## V-Pd-Cu compound VPd5Cu2 (No. 139)
r²SCAN results
resistivity–mean free path product along the worst axis: 19.9 ×10⁻¹⁶ Ω m²